First-principles data

Ba2AuGeSi2 in Fmmm; r2SCAN meta-GGA; atomic volume: 26.8 Å³/atom
Y2InSi2 in Pbam; r2SCAN meta-GGA; atomic volume: 22.0 Å³/atom
Ta2VSe2S4 in Cm; r2SCAN+rVV10; atomic volume: 20.2 Å³/atom
BiGaTe in Cm; r2SCAN+rVV10; atomic volume: 34.9 Å³/atom